Calculated properties

β-Ga2O3 (C2/m) with Se on 4.17% of the Ga sites (1.6×10²¹ cm⁻³), periodic array of neutral dopants, site beside 4 O, at the undoped r2SCAN lattice, site symmetry m, no spin-orbit coupling by r²SCAN (remark: not checked against measurements; another form is close in energy, and other methods may prefer it) => shift of the valence band edge on doping (aligned at the host's cores) 0.005 eV, spectral weight kept by the valence band edge 90 %, share of the valence band edge on Se 0.2 %, spin splitting of the valence band edge (minority minus majority) 0.017 eV, shift of the conduction band edge on doping (aligned at the host's cores) 0.283 eV, spectral weight kept by the conduction band edge 79 %
ZnSe (F-43m) with Na on 6.25% of the Zn sites (1.4×10²¹ cm⁻³), periodic array of neutral dopants, at the undoped r2SCAN lattice, no spin-orbit coupling by r²SCAN (remark: not checked against measurements) => shift of the valence band edge on doping (aligned at the host's cores) 0.111 eV, spectral weight kept by the valence band edge 92 %, share of the valence band edge on Na 0.2 %, shift of the conduction band edge on doping (aligned at the host's cores) 0.222 eV, spectral weight kept by the conduction band edge 93 %, share of the conduction band edge on Na 0.4 %
Cl-doped cubic SrTiO3 (Pm-3m) with 4.17% of the O sites substituted (2.1×10²¹ cm⁻³), periodic dopants in the neutral charge state, lattice vectors of the r2SCAN-relaxed undoped host, spin-orbit effects omitted by TASK on r²SCAN geometries (remark: not checked against measurements; forms that distort the whole host were lower) => shift of the valence band edge on doping (aligned at the host's cores) -0.063 eV, spectral weight kept by the valence band edge 96 %, share of the valence band edge on Cl 3.2 %, shift of the conduction band edge on doping (aligned at the host's cores) 0.072 eV, spectral weight kept by the conduction band edge 86 %, share of the conduction band edge on Cl 1.0 %
BP (F-43m) with S on 1.56% of the P sites (6.7×10²⁰ cm⁻³), periodic array of neutral dopants, at the undoped r2SCAN lattice, no spin-orbit coupling by LAK on r²SCAN geometries (remark: not checked against measurements) => shift of the valence band edge on doping (aligned at the host's cores) -0.038 eV, spectral weight kept by the valence band edge 99 %, share of the valence band edge on S 0.4 %, shift of the conduction band edge on doping (aligned at the host's cores) -0.062 eV, spectral weight kept by the conduction band edge 97 %, share of the conduction band edge on S 3.0 %